Calculated properties

We ran HSE06 on r2SCAN geometries on an O atom (bonded to 2 In and 1 Zn at 1.94 to 2.18 Å) in amorphous In-Ga-Zn oxide (In:Ga:Zn = 5:1:6) (defect-free, quenched sample 5) (remark: such values missed their lab check; a learned potential made the glass) and found that its oxygen-17 quadrupolar coupling C_Q is 3.31 MHz.
We ran HSE06 on r2SCAN geometries on an O atom (neighbours Ga at 1.85 Å (which has 4 O), Ga at 1.91 Å (5 O), Ga at 2.10 Å (5 O); 2.45 Å from the defect) at interstitial H (charge -1; as H on metal; nearest metals Ga at 1.5 Å, Ga at 2.6 Å, Ga at 2.7 Å, In at 2.8 Å and Ga at 3.1 Å) in amorphous In-Ga oxide (In:Ga = 1:5) (remark: such values missed their lab check; a learned potential made the glass; usually not the lowest form at this charge; includes a lasting rearrangement of the glass) and found that its oxygen-17 quadrupolar coupling C_Q is 5.93 MHz and its EFG asymmetry parameter η is 0.64.
When an O atom (bonded to 2 In and 2 Ga at 1.95 to 2.30 Å) in amorphous In-Ga-Zn oxide (In:Ga:Zn = 2:3:1) (defect-free, quenched sample 8) is calculated with HSE06 on r2SCAN geometries (remark: such values missed their lab check; a learned potential made the glass), the oxygen-17 quadrupolar coupling C_Q is 2.48 MHz.
When an O atom (bonded to 3 In and 1 Zn; to 4 In without the defect; 3.18 Å from the defect) at interstitial H (charge -1; as H on metal; nearest metals In at 1.9 Å, In at 1.9 Å, In at 3.2 Å, In at 3.2 Å and In at 3.5 Å) in amorphous ternary oxide containing indium and zinc in a mole ratio of 5 to 1 is calculated with LAK on r2SCAN geometries (remark: such values missed their lab check; a learned potential made the glass; usually not the lowest form at this charge; includes a lasting rearrangement of the glass), the oxygen-17 quadrupolar coupling C_Q is 3.02 MHz.
When an O atom (bonded to 1 In, 1 Ga and 2 Zn; 3.05 Å from the defect) at an O vacancy holding two H (charge +2; as one H on metal and a hydroxyl; the missing O was bonded to 2 In and 2 Zn; nearest metals In at 1.9 Å, Zn at 2.1 Å, Zn at 2.2 Å, Ga at 3.1 Å and In at 3.2 Å) in amorphous oxide with a metal composition of In:Ga:Zn = 1:1:4 is calculated with r²SCAN (remark: such values missed their lab check; a learned potential made the glass), the oxygen-17 quadrupolar coupling C_Q is 3.23 MHz and the EFG asymmetry parameter η is 0.25.
We ran LAK on r2SCAN geometries on an O atom (bonded to 4 Zn; 3.81 Å from the defect) at interstitial H (charge +1; as a hydroxyl; nearest metals Zn at 2.4 Å, Zn at 2.5 Å, Zn at 2.5 Å, Zn at 2.6 Å and In at 2.7 Å) in amorphous ternary oxide containing indium and zinc in a mole ratio of 1 to 5 (remark: such values missed their lab check; a learned potential made the glass) and found that its oxygen-17 quadrupolar coupling C_Q is 2.67 MHz.
We ran HSE06 on r2SCAN geometries on an O atom (bonded to 2 In, 1 Ga and 1 Zn; 2.96 Å from the defect) at interstitial H (charge +1; as a hydroxyl; nearest metals In at 2.5 Å, In at 2.5 Å, In at 2.7 Å, Zn at 3.0 Å and In at 3.3 Å) in amorphous In-Ga-Zn oxide (In:Ga:Zn = 2:1:2) (remark: such values missed their lab check; a learned potential made the glass) and found that its oxygen-17 quadrupolar coupling C_Q is 3.85 MHz.
When an O atom (neighbours Ga at 1.81 Å (which has 4 O), Zn at 1.88 Å (4 O), Zn at 2.05 Å (4 O); 2.63 Å from the defect) at an O vacancy (charge +2; the missing O was bonded to 2 In and 1 Ga; nearest metals In at 2.3 Å, Ga at 2.7 Å, In at 2.8 Å, Ga at 3.1 Å and Ga at 3.3 Å) in amorphous oxide with a metal composition of In:Ga:Zn = 1:4:1 is calculated with r²SCAN (remark: such values missed their lab check; a learned potential made the glass), the oxygen-17 quadrupolar coupling C_Q is -5.14 MHz and the EFG asymmetry parameter η is 0.72.
We ran r²SCAN on an O atom (bonded to 1 In, 1 Ga and 2 Zn; 2.91 Å from the defect) at an O vacancy (charge +2; the missing O was bonded to 2 In, 1 Ga and 1 Zn; nearest metals Zn at 2.3 Å, Ga at 2.3 Å, In at 2.4 Å, In at 2.4 Å and Zn at 3.7 Å) in amorphous InGaZnO4 (cooled at 3 K/ps) (remark: such values missed their lab check; a learned potential made the glass) and found that its oxygen-17 quadrupolar coupling C_Q is -2.48 MHz and its EFG asymmetry parameter η is 0.66.
When an O atom (bonded to 1 In, 2 Ga and 1 Zn; 3.63 Å from the defect) at interstitial H (charge +1; as a hydroxyl; nearest metals Ga at 2.5 Å, Ga at 2.5 Å, Zn at 2.9 Å, In at 3.0 Å and In at 4.0 Å) in amorphous oxide with a metal composition of In:Ga:Zn = 1:2:1 is calculated with LAK on r2SCAN geometries (remark: such values missed their lab check; a learned potential made the glass; includes a lasting rearrangement of the glass), the oxygen-17 quadrupolar coupling C_Q is -2.86 MHz.
We ran HSE06 on r2SCAN geometries on an O atom (bonded to 2 Ga and 1 Zn; 2.89 Å from the defect) at an O vacancy with one H 2.8 Å away (charge -1; as H on metal; the missing O was bonded to 3 Ga; the metals nearest to the vacant site are Ga at 1.5 Å, Ga at 1.6 Å, Ga at 2.3 Å, Ga at 2.9 Å and Ga at 3.1 Å) in amorphous ternary oxide containing gallium and zinc in a mole ratio of 5 to 1 (remark: such values missed their lab check; a learned potential made the glass; metals trap two of the electrons) and found that its oxygen-17 quadrupolar coupling C_Q is 4.89 MHz.
We ran HSE06 on r2SCAN geometries on an O atom (bonded to 3 In; 3.84 Å from the defect) at interstitial H (charge -1; as a hydroxyl; nearest metals Ga at 2.3 Å, In at 2.3 Å, In at 2.6 Å, In at 2.9 Å and Ga at 2.9 Å) in amorphous oxide with a metal composition of In:Ga:Zn = 3:2:1 (remark: such values missed their lab check; a learned potential made the glass; it may ionize in a larger cell; metals trap two of the electrons, and in HSE06 such forms are almost never as stable as charge +1) and found that its oxygen-17 quadrupolar coupling C_Q is 2.10 MHz.
When an O atom (bonded to 2 In and 1 Ga; 1.60 Å from the defect) at interstitial H (charge +1; as a hydroxyl; nearest metals In at 2.5 Å, In at 2.6 Å, In at 2.6 Å, In at 2.7 Å and Ga at 2.8 Å) in amorphous In-Ga-Zn oxide (In:Ga:Zn = 4:1:1) is calculated with LAK on r2SCAN geometries (remark: such values missed their lab check; a learned potential made the glass), the oxygen-17 quadrupolar coupling C_Q is 2.38 MHz.
We ran r²SCAN on an O atom (bonded to 1 In, 1 Ga and 1 Zn at 1.89 to 2.09 Å) in amorphous In-Ga-Zn oxide (In:Ga:Zn = 3:1:1) (defect-free, quenched sample 6) (remark: such values missed their lab check; a learned potential made the glass) and found that its oxygen-17 quadrupolar coupling C_Q is 4.81 MHz and its EFG asymmetry parameter η is 0.46.
We ran HSE06 on r2SCAN geometries on an O atom (bonded to 2 In and 2 Zn; 2.75 Å from the defect) at interstitial H (charge -1; as H on metal; nearest metals Zn at 1.8 Å, In at 1.9 Å, In at 2.9 Å, In at 3.3 Å and In at 3.4 Å) in amorphous In-Ga-Zn oxide (In:Ga:Zn = 10:1:1) (remark: such values missed their lab check; a learned potential made the glass; the structure isn't a minimum in HSE06; usually not the lowest form at this charge) and found that its oxygen-17 quadrupolar coupling C_Q is 2.73 MHz.
We ran r²SCAN on an O atom (bonded to 2 Ga and 1 Zn at 1.85 to 1.95 Å) in amorphous ternary oxide containing gallium and zinc in a mole ratio of 2 to 1 (pristine, quenched model 6) (remark: such values missed their lab check; a learned potential made the glass) and found that its oxygen-17 quadrupolar coupling C_Q is -3.56 MHz and its EFG asymmetry parameter η is 0.71.
We ran r²SCAN on an O atom (bonded to 1 In and 2 Ga at 1.90 to 2.09 Å) in amorphous ternary oxide containing indium and gallium in a mole ratio of 1 to 2 (pristine, quenched model 8) (remark: such values missed their lab check; a learned potential made the glass) and found that its oxygen-17 quadrupolar coupling C_Q is 4.93 MHz and its EFG asymmetry parameter η is 0.42.
When an O atom (bonded to 1 In, 1 Ga and 2 Zn; 3.71 Å from the defect) at interstitial H (charge +1; as a hydroxyl; nearest metals In at 2.6 Å, In at 2.7 Å, In at 2.8 Å, In at 2.9 Å and Ga at 3.1 Å) in amorphous oxide with a metal composition of In:Ga:Zn = 4:2:3 is calculated with HSE06 on r2SCAN geometries (remark: such values missed their lab check; a learned potential made the glass), the oxygen-17 quadrupolar coupling C_Q is -2.48 MHz.
When an O atom (bonded to 2 In and 1 Ga; 3.61 Å from the defect) at interstitial H (charge +1; as a hydroxyl; nearest metals Ga at 2.4 Å, Ga at 2.4 Å, In at 2.8 Å, In at 2.9 Å and Ga at 3.0 Å) in amorphous In-Ga oxide (In:Ga = 1:1) is calculated with r²SCAN (remark: such values missed their lab check; a learned potential made the glass; includes a lasting rearrangement of the glass), the oxygen-17 quadrupolar coupling C_Q is 6.34 MHz and the EFG asymmetry parameter η is 0.20.
We ran HSE06 on r2SCAN geometries on an O atom (bonded to 1 In and 3 Zn; 3.41 Å from the defect) at interstitial H (charge -1; as a hydroxyl; nearest metals Zn at 2.5 Å, Zn at 2.6 Å, Zn at 2.7 Å, Zn at 2.7 Å and Zn at 2.8 Å) in amorphous ternary oxide containing indium and zinc in a mole ratio of 1 to 3 (remark: such values missed their lab check; a learned potential made the glass; it may ionize in a larger cell; metals trap two of the electrons, and in HSE06 such forms are almost never as stable as charge +1; includes a lasting rearrangement of the glass; the sign means little, as η is near 1) and found that its oxygen-17 quadrupolar coupling C_Q is -1.83 MHz.
When an O atom (bonded to 3 In and 1 Ga; 3.74 Å from the defect) at an O vacancy holding two H (charge +2; as one H on metal and a hydroxyl; the missing O was bonded to 3 In and 1 Ga; nearest metals Ga at 2.0 Å, In at 2.1 Å, In at 2.2 Å, In at 2.4 Å and In at 3.6 Å) in amorphous ternary oxide containing indium and gallium in a mole ratio of 3 to 1 is calculated with r²SCAN (remark: such values missed their lab check; a learned potential made the glass), the oxygen-17 quadrupolar coupling C_Q is 2.14 MHz and the EFG asymmetry parameter η is 0.48.
When an O atom (bonded to 2 Ga and 1 Zn; 3.61 Å from the defect) (the lower in coupling of 2 such) at an O vacancy (charge +2; the missing O was bonded to 4 Zn; nearest metals Zn at 2.2 Å, Zn at 2.6 Å, Zn at 2.8 Å, Ga at 3.1 Å and Zn at 3.3 Å) in amorphous ternary oxide containing gallium and zinc in a mole ratio of 1 to 2 is calculated with HSE06 on r2SCAN geometries (remark: such values missed their lab check; a learned potential made the glass; includes a lasting rearrangement of the glass; the sign means little, as η is near 1), the oxygen-17 quadrupolar coupling C_Q is -4.27 MHz.
When an O atom (bonded to 1 Ga and 3 Zn; 2.86 Å from the defect) at an O vacancy holding one H (charge +1; as H on metal; the missing O was bonded to 4 Zn; nearest metals Zn at 1.8 Å, Zn at 1.9 Å, Zn at 2.6 Å, Zn at 2.7 Å and Zn at 3.1 Å) in amorphous ternary oxide containing gallium and zinc in a mole ratio of 1 to 5 is calculated with r²SCAN (remark: such values missed their lab check; a learned potential made the glass), the oxygen-17 quadrupolar coupling C_Q is 3.82 MHz and the EFG asymmetry parameter η is 0.67.
We ran r²SCAN on an O atom (bonded to 1 Ga and 2 Zn; 2.94 Å from the defect) at interstitial H (charge -1; as H on metal; nearest metals Ga at 1.6 Å, Zn at 1.9 Å, Zn at 3.1 Å, In at 3.2 Å and In at 3.3 Å) in amorphous In-Ga-Zn oxide (In:Ga:Zn = 2:1:3) (remark: such values missed their lab check; a learned potential made the glass; usually not the lowest form at this charge; includes a lasting rearrangement of the glass) and found that its oxygen-17 quadrupolar coupling C_Q is 3.59 MHz and its EFG asymmetry parameter η is 0.46.
We ran LAK on r2SCAN geometries on an O atom (bonded to 1 In and 3 Zn; 2.86 Å from the defect) at an O vacancy holding two H (charge +2; as one H on metal and a hydroxyl; the missing O was bonded to 2 In and 1 Zn; nearest metals Zn at 1.9 Å, In at 2.0 Å, In at 2.0 Å, In at 3.2 Å and Zn at 3.9 Å) in amorphous In-Zn oxide (In:Zn = 1:2) (remark: such values missed their lab check; a learned potential made the glass; the sign means little, as η is near 1) and found that its oxygen-17 quadrupolar coupling C_Q is -1.98 MHz.
We ran r²SCAN on an O atom (bonded to 2 In and 2 Zn; 2.47 Å from the defect) at an O vacancy holding two H (charge 0; as two H on metals; the missing O was bonded to 3 In and 1 Zn; nearest metals Zn at 2.3 Å, In at 2.3 Å, In at 2.4 Å, In at 2.5 Å and In at 3.0 Å) in amorphous In-Ga-Zn oxide (In:Ga:Zn = 1:3:6) (remark: such values missed their lab check; a learned potential made the glass) and found that its oxygen-17 quadrupolar coupling C_Q is -2.76 MHz and its EFG asymmetry parameter η is 0.72.
When an O atom (bonded to 3 In and 1 Zn; 3.91 Å from the defect) at interstitial H (charge +1; as a hydroxyl; nearest metals Zn at 2.2 Å, In at 2.6 Å, In at 2.7 Å, In at 2.7 Å and In at 2.9 Å) in amorphous ternary oxide containing indium and zinc in a mole ratio of 1 to 1 is calculated with r²SCAN (remark: such values missed their lab check; a learned potential made the glass), the oxygen-17 quadrupolar coupling C_Q is -2.30 MHz and the EFG asymmetry parameter η is 0.78.
When an O atom (bonded to 3 In and 1 Zn; 3.81 Å from the defect) at interstitial H (charge +1; as a hydroxyl; nearest metals Zn at 2.4 Å, In at 2.6 Å, In at 2.8 Å, In at 2.8 Å and In at 3.4 Å) in amorphous In-Zn oxide (In:Zn = 2:1) is calculated with LAK on r2SCAN geometries (remark: such values missed their lab check; a learned potential made the glass; includes a lasting rearrangement of the glass), the oxygen-17 quadrupolar coupling C_Q is 1.55 MHz.
When an O atom (bonded to 4 In; 2.94 Å from the defect) at an O vacancy holding one H (charge +1; as H on metal; the missing O was bonded to 4 In; nearest metals In at 2.0 Å, In at 2.2 Å, In at 2.3 Å, In at 2.6 Å and In at 3.6 Å) in amorphous ternary oxide containing indium and gallium in a mole ratio of 2 to 1 is calculated with LAK on r2SCAN geometries (remark: such values missed their lab check; a learned potential made the glass), the oxygen-17 quadrupolar coupling C_Q is -1.78 MHz.
When an O atom (bonded to 2 In and 1 Ga; 3.79 Å from the defect) at an O vacancy holding two H (charge +2; as one H on metal and a hydroxyl; the missing O was bonded to 1 Ga and 2 Zn; nearest metals Ga at 1.9 Å, Zn at 2.0 Å, Zn at 2.5 Å, Ga at 3.3 Å and Zn at 3.4 Å) in amorphous oxide with a metal composition of In:Ga:Zn = 1:1:2 is calculated with LAK on r2SCAN geometries (remark: such values missed their lab check; a learned potential made the glass), the oxygen-17 quadrupolar coupling C_Q is 4.77 MHz.
We ran r²SCAN on an O atom (bonded to 3 Ga; 3.15 Å from the defect) at interstitial H (charge +1; as a hydroxyl; nearest metals Ga at 2.5 Å, Ga at 2.5 Å, Ga at 2.7 Å, Ga at 2.9 Å and Ga at 3.1 Å) in amorphous-phase Ga2O3 (remark: such values missed their lab check; a learned potential made the glass) and found that its oxygen-17 quadrupolar coupling C_Q is 5.49 MHz and its EFG asymmetry parameter η is 0.41.
When an O atom (bonded to 2 In and 2 Zn; 2.68 Å from the defect) at interstitial H (charge +1; as a hydroxyl; nearest metals Zn at 2.5 Å, Zn at 2.5 Å, In at 2.6 Å, In at 2.7 Å and In at 2.8 Å) in amorphous In-Ga-Zn oxide (In:Ga:Zn = 1:3:2) is calculated with LAK on r2SCAN geometries (remark: such values missed their lab check; a learned potential made the glass), the oxygen-17 quadrupolar coupling C_Q is -1.17 MHz.